Calculated properties

Calculations on Ba4CuAuO4Cl2 [C2/m] with revTPSS (remark: doubtful: it includes the strain energy of another functional's geometry) yield an energy of mixing ΔE_mix (reference states: Ba2AuO2Cl and Ba2CuO2Cl, both in space group R-3m) of 0.238 meV/atom.